{"compound": "amorphous indium-gallium oxide (2:1 In:Ga)", "system": "In atom (with a share of the trapped electrons; neighbours O at 2.14, 2.15, 2.24, 2.37 and 2.50 Å; nearest metal In at 2.77 Å; 2.98 Å from the defect) at interstitial H (charge -1; as a hydroxyl; nearest metals Ga at 2.4 Å, In at 2.7 Å, In at 2.8 Å, Ga at 2.8 Å and In at 3.0 Å)", "method": "DFT-r2SCAN", "remark": "such values missed their lab check, which had only other elements; a learned potential made the glass; it may ionize in a larger cell; metals trap two of the electrons, and in HSE06 such forms are almost never as stable as charge +1", "¹¹⁵In C_Q [MHz]": -217, "electric-field-gradient (EFG) asymmetry η": 0.16}
{"compound": "interstitial H near the interface of amorphous Al2O3 on amorphous Si3N4", "system": "4.0 Å into the amorphous Si3N4 from interface 2, bonded to 1 N at charge +1, bonded to 1 N at charge -1", "method": "DFT-HSE06", "remark": "one site in one model; the H stays a proton, with its electrons on the stack's own atoms", "integrated spin density in charge state 0 [μB]": 1, "shortest bond length of the H atom, to N, charge state 0 [Å]": 1.013, "Q(H) from IAO analysis, charge state 0 [e]": 0.31, "maximum Hirshfeld spin moment on a single atom (N), charge state 0 [μB]": 0.71}
{"compound": "In dangling bond (back-bonded to two P and one O) near the Al2O3/In-terminated InP(001) interface", "system": "0.5 Å into the InP from interface 1, the upper cation-terminated (001) face of InP against Al2O3, total charge 0, reaction: In• + HCl → In-Cl + H", "method": "RPBE", "remark": "one path at one site in one model; the released atom ends up bonded, not free; a higher saddle may be missing; not checked against measurements", "forward energy barrier [eV]": 0.45}
{"compound": "bare Pt(111)", "system": "ordered monolayer of the phosphonic acid C18H39O3P (R-PO(OH)2 → RPO3* + H2, R = octadecyl), 4.28 molecules per nm², 2 per cell", "method": "r2SCAN+rVV10 on rev-vdW-DF2 geometries", "remark": "this kind of calculation missed its lab check; such changes were mostly too negative", "change in work function after coating (Δφ) [eV]": -1.44}
{"compound": "α-cristobalite SiO2(101) with a single-silanol density of 4.9 nm⁻²", "system": "band of the O-H stretch of hydrogen-bonded OH bonded to Si (the lower in wavenumber of 2 such; one mode per cell) at the reacting site after the step Ge-O-H* + Hf(NMe2)4 → Ge-O-Hf(NMe2)3* + HNMe2 (earlier: GeCl4 binds at O-H and loses Cl as HCl, then H2O replaces the grafted group's Cl with OH, releasing HCl (three times)), 1.6 nm² cell", "method": "r2SCAN+rVV10", "remark": "not checked against measurements; the product may have lower forms", "surface-normal component of the infrared intensity per cell [km/mol]": 160}
{"compound": "Mg_2 on a bare (110)-oriented rutile TiO2 substrate", "system": "lowest form found, unreacted with the surface", "method": "HSE06+D3(BJ)//r2SCAN+rVV10", "remark": "the same calculation in r2SCAN+rVV10 missed its lab check; the program warned about an electronic state; depends on the slab's thickness", "binding energy per atom relative to isolated adatoms (positive = bound) [eV]": 0.48, "detachment energy of one atom to an isolated adatom [eV]": 0.95, "E_b = (E_slab + n E_atom − E_cluster/slab)/n [eV]": 2.27}
{"compound": "the reaction Ru(CH3)Cp(CO)2* → Ru(CH3)Cp(CO)* + CO* on Ru(0001) precovered with 6.3 CH3 per nm²", "system": "1.59 nm² cell", "method": "harmonic transition-state theory on r2SCAN+rVV10//rev-vdW-DF2", "remark": "the same calculation in rev-vdW-DF2 missed its lab check on clean surfaces' barriers; the layer rearranges into a higher form than its reference, and a lower one may exist; the search may have missed a lower arrangement of the layer; may be too fast, as any rise to the separated fragments isn't counted", "base-10 logarithm of the forward reaction rate constant in s⁻¹ at 200 °C": 9.0, "base-10 logarithm of the forward reaction rate constant in s⁻¹ at 300 °C": 9.6, "base-10 logarithm of the forward reaction rate constant in s⁻¹ at 400 °C": 10.1}
{"compound": "α-Al2O3", "space_group": "R-3c", "system": "Mg on Al's site next to interstitial Cu, charge -1, spin 1/2, about C3 symmetry, nucleus: O with 4 Al at 1.92 to 2.05 Å and 1 Cu at 2.18 Å, 3.9 Å from the atom with the most spin, mean of 3 alike", "method": "DD-PBE0 on HSE06 geometries", "remark": "this charge is never the stable one", "isotropic hyperfine interaction with the oxygen-17 nucleus [MHz]": -4.53, "¹⁷O anisotropic HFCC A_aniso (A∥ = A_iso + 2A_aniso) [MHz]": -0.79, "¹⁷O quadrupolar coupling constant C_Q [MHz]": 1.81, "spin-up minus spin-down electron count in the atom's Voronoi cell [electrons]": 0.003}
{"compound": "the gas-phase dissociative ionization e⁻ + SiCl2(NMe2)2 → SiCl2(NMe2) + NMe2⁺ (rearranged) + 2 e⁻", "method": "CCSD(T)//ωB97X-D3(BJ)", "remark": "not checked against measurements", "thermodynamic threshold energy at 0 K [eV]": 10.01}
{"compound": "reaction SiH2Cl2* → SiH2Cl* + Cl* on Si-terminated tetragonal WSi2(112) precovered with 4.0 N(CH3)2 per nm²", "system": "1.24 nm² cell", "method": "RPBE//rev-vdW-DF2", "remark": "the barrier may be too high, as the path starts above the reactants' lowest state", "reverse barrier referenced to the products adsorbed separately [eV]": 2.01, "transition-state energy referenced to the vapor-phase reactant [eV]": 2.32, "E_TS(covered) − E_TS(clean), both relative to the gas phase [eV]": 1.54}
{"compound": "Si", "space_group": "Fd-3m", "system": "Zn on Si's site at the 30° Shockley partial, Burgers vector 1/6⟨112⟩, line along ⟨110⟩, glide plane (111), core structure: glide set, with its core atoms paired along the line, one defect per 15.4 Å of line", "method": "DFT-r2SCAN", "remark": "this method missed its lab check", "binding energy to the dislocation (positive = attractive) at a Fermi level 0.14 eV above the VBM [eV]": 1.05, "binding energy to the dislocation (positive = attractive) at a Fermi level 0.73 eV above the VBM [eV]": 0.47}
{"compound": "CuCl2(001) facet", "system": "reaction Cu* + 2 Cl* + CNCH3(g) → Cu vacancy + CuCl2(CNCH3)(g) at a top Cu atom (originally bonded to 4 Cl), 1.67 nm² cell", "method": "HSE06-D3(BJ)//r2SCAN+rVV10", "remark": "not checked against measurements; a lower magnetic state may exist; its electronic state is in doubt", "energy of the overall reaction per atom removed [eV]": 2.37}
{"compound": "Si-substituted GaP (F-43m, 1.56% Si occupancy on the Ga site, 3.9×10²⁰ cm⁻³)", "system": "periodic array of neutral dopants, at the undoped r2SCAN lattice, no spin-orbit coupling", "method": "DFT-r2SCAN", "remark": "the same calculation in HSE06 missed its lab check; the sampled k-points may miss some valleys", "Fermi level position with respect to the valence band edge (E_F − E_v) [eV]": 1.939, "optical effective mass of the conduction electrons [m0]": 0.416, "bare plasma energy [eV]": 1.13}
{"compound": "zinc-blende InP", "system": "defect pair of a silicon atom occupying an indium lattice site and an indium vacancy, charge -1, C1 symmetry, local vibrational mode: the 3rd highest of 7", "method": "RPBE at r2SCAN's lattice", "harmonic vibrational frequency (64-site supercell, single k-point) [cm⁻¹]": 393}
{"compound": "polar Pca2₁ phase of HfO2 with 6.25 cat.% Gd and compensating vacancies on 1.56% of O sites", "system": "clamped to the polar phase's (111) plane at -2% biaxial strain, in its own lowest orientation, one quasi-random Hf30Gd2O63 cell", "method": "r2SCAN+rVV10", "remark": "not checked against measurements", "shortest pseudocubic lattice parameter [Å]": 5.013, "intermediate edge length of the pseudocubic cell [Å]": 5.044, "largest pseudocubic lattice parameter [Å]": 5.202}
{"compound": "gas-phase ligand exchange Sc(Me-amd)Cp2 + SiH2Cl2 → ScCp2Cl + SiH2ClN(C(CH3)(NCH3))(CH3)", "system": "Me-amd: N,N'-dimethylacetamidinate", "method": "ωB97X-D3(BJ)", "entropy change at 298 K and 1 bar from the separated reactants to the singlet activated complex of step 2 of 2 [J/(mol K)]": -234.9, "zero-point energy contribution to the transition-state enthalpy relative to the separated reactants (singlet pathway, step 2 of 2) [kJ/mol]": 13.5}